Calculated properties

We ran r²SCAN+rVV10//rev-vdW-DF2 on CH3NCCH2 adsorbed on Al/Cu-terminated η2-CuAl(001) (axes b < c < a) (remark: the same calculation in rev-vdW-DF2 missed its lab check on binding energies) and found that its ΔG of adsorption at 200 °C and a pressure of 10 Pa, harmonic adsorbate model is -1.40 eV, its ΔG of adsorption at 300 °C and a pressure of 10 Pa, harmonic adsorbate model is -1.10 eV and its ΔG of adsorption at 400 °C and a pressure of 10 Pa, harmonic adsorbate model is -0.80 eV.
When CO2* on Al/Ru-terminated RuAl(110) is calculated with r²SCAN+rVV10//rev-vdW-DF2 (remark: the same calculation in rev-vdW-DF2 missed its lab check on binding energies; the slab's lower magnetic state isn't used), the ΔG of adsorption at 200 °C and a pressure of 10 Pa, harmonic adsorbate model is 0.31 eV, the ΔG of adsorption at 300 °C and a pressure of 10 Pa, harmonic adsorbate model is 0.55 eV and the ΔG of adsorption at 400 °C and a pressure of 10 Pa, harmonic adsorbate model is 0.78 eV.
When Al(CH2CHCH2)(N(CH3)2)2 adsorbed on Al-terminated Ni2Al3(10-11) is calculated with rev-vdW-DF2 (remark: this method missed its lab check on binding energies), the ΔG of adsorption at 200 °C and a pressure of 10 Pa, harmonic adsorbate model is -1.68 eV, the ΔG of adsorption at 300 °C and a pressure of 10 Pa, harmonic adsorbate model is -1.31 eV and the ΔG of adsorption at 400 °C and a pressure of 10 Pa, harmonic adsorbate model is -0.95 eV.
We ran rev-vdW-DF2 on cyclo[CH2CHCHCH2CHCHCHCH] adsorbed on Rh(100) (remark: this method missed its lab check on binding energies) and found that its ΔG of adsorption at 200 °C and a pressure of 10 Pa, harmonic adsorbate model is -2.33 eV, its ΔG of adsorption at 300 °C and a pressure of 10 Pa, harmonic adsorbate model is -2.02 eV and its ΔG of adsorption at 400 °C and a pressure of 10 Pa, harmonic adsorbate model is -1.73 eV.
When C2H6/D0_23-ZrAl3(110) (Al-terminated) is calculated with optB88-vdW//rev-vdW-DF2 (remark: the same calculation in rev-vdW-DF2 missed its lab check on binding energies), the ΔG of adsorption at 200 °C and a pressure of 10 Pa, harmonic adsorbate model is 0.67 eV, the ΔG of adsorption at 300 °C and a pressure of 10 Pa, harmonic adsorbate model is 0.85 eV and the ΔG of adsorption at 400 °C and a pressure of 10 Pa, harmonic adsorbate model is 1.02 eV.